Within HSE06-D3(BJ)//r2SCAN+rVV10, the reaction In(OiPr)2* + F* → In vacancy + InF(OiPr)2(g) at a top In atom (originally bonded to 6 F) on (01-12) InF3 surface (1.17 nm² slab cell) (remark: not checked against measurements; a state may be metastable) is found to have an etch product desorption energy of 5.16 eV.

the reaction SiF2N(CH3)2* → SiFN(CH3)2* + F* on Co/Si-terminated CoSi2(110) was studied in harmonic transition-state theory on RPBE//rev-vdW-DF2, where its log₁₀ of the forward rate constant kf (s⁻¹) at 200 °C equals 4.6, its log₁₀ of the forward rate constant kf (s⁻¹) at 300 °C equals 6.1 and its log₁₀ of the forward rate constant kf (s⁻¹) at 400 °C equals 7.2.

Interstitial Co in cubic Sc2O3 in Ia-3 was studied in HSE (remark: a lower state may be missing; this method missed its lab check on levels), where its free-to-bound emission linewidth at room temperature (electron capture in charge state +2) equals 0.65 eV.

Within r2SCAN molecular dynamics, one impact of a neutral 25 eV Ar atom on α-cristobalite SiO2(101) with 2.4 OSiMe3 and 2.4 OH per nm² (incident along the normal, on a line that passes 1.79 Å from H 0.4 Å above the top and 1.19 Å from H 0.1 Å below the top, slab at 0 K) (remark: not checked against measurements; a longer run might end differently; one trajectory, not a mean) is found to have a number of unrestored bonds in the slab between the remaining atoms, after relaxing of 0.00 and a number of new bonds in the slab between the atoms that remain, after relaxing of 0.00.

Within HSE, Ga_Al near the a-Al2O3/a-InGaZn4O7 interface (5.1 Å from interface 2 in a-Al2O3, coordinated by 5 O) (remark: one site in one model) is found to have a total spin moment in charge state 0 of 0.00 Bohr magnetons, a nearest-neighbour distance of the Ga atom (Ga–O), q = 0 of 1.870 Å and a q_IAO(Ga), charge state 0 of 1.15 e.

the elementary step CH3N(CH3)CH2CH2NCH3* + * → CH3N(CH3)CH2CHNCH3* + H* on Ni2Al3(10-11) with Al termination was studied in RPBE//rev-vdW-DF2 (remark: not checked against measurements), where its ΔEr (each adsorbed species calculated separately) equals -0.20 eV.

The etch step *Ir + *OH + HF(g) → *Ir-F + H2O(g) (HF turning OH into H2O; once the site has reacted with 1 HF) on bare IrO2(110) (1.20 nm² cell) was studied in RPBE//r2SCAN+rVV10 (remark: not checked against measurements; its electronic state is in doubt; other bonds change too; the saddle covers only part of the step), where its transition-state energy relative to the adsorbed products equals 0.13 eV.

Within r²SCAN, an added fluorine atom in amorphous Mo2C (in one cell, at the highest saddle of the easiest endless path, with nearby atoms Mo 2.04, Mo 2.06, Mo 2.24, Mo 2.36, Mo 2.49 Å away, without zero-point energy) (remark: not checked against measurements; a site's energy may be too low, if the glass itself settled; a most stable site has a host atom moved to another place, and a lower one may have been missed; an unconverged hop may be higher; for H in metallic glasses such barriers are mostly above the measured ones; a learned potential made the glass) is found to have a diffusion activation energy of 2.09 eV.

A Zn atom (bonded to 4 O; 2.44 Å from the defect) at interstitial H (charge +1; as a hydroxyl; nearest metals Zn at 2.4 Å, In at 2.5 Å, Zn at 2.6 Å, Ga at 2.8 Å and Zn at 3.5 Å) in amorphous In-Ga-Zn oxide (In:Ga:Zn = 1:3:2) was studied in LAK on r2SCAN geometries (remark: such values missed their lab check; a learned potential made the glass), where its ⁶⁷Zn NQCC (C_Q) equals 17.5 MHz.

The F-O complex (off-center substitutional F at the Ru site, interstitial O) in RuAl in #221 (CsCl-type, supercell with 108 lattice sites) was studied in PBEsol on rescaled r2SCAN geometries (remark: not checked against measurements; may include binding to the vacancy beside F; only an order of magnitude, with no vibrational entropy), where its base-10 logarithm of the mass-action constant for pair formation at 100 °C (dilute solution, concentrations per host atom) equals 16.5 and its base-10 logarithm of the mass-action constant for pair formation at 400 °C (dilute solution, concentrations per host atom) equals 9.4.

Within r2SCAN ΔSCF on r2SCAN+rVV10 geometries, an N atom (in C6H19N3OTa; bonded to 2 C and Ta; accepting an H bond from O; one of 2 alike) of the adsorbed product of the step O-Ta(NMe2)4* + H2O → O-Ta(NMe2)3(OH)* + HNMe2 (earlier: Ta(NMe2)5 binds at O-H and loses NMe2 as HNMe2) on hydroxylated hexagonal La2O3(0001), with 10.0 OH per nm² (coverage 0.83 per nm²) (remark: not checked against measurements; one of several forms of this termination; the surface is metastable, as it has a lower form; the product may have lower forms) is found to have an initial-state term of the N 1s BE shift, ref. N bonded to 2 C and Ta in gaseous Ta(NMe2)5 (average of 5 such atoms) of -0.76 eV.

The Mg_Al–B_Al complex in wurtzite AlN (charge -1, atom: B with 4 N at 1.59 to 1.73 Å, part of the defect) was studied in r²SCAN, where its ground-state Bader charge of B equals 2.14 e.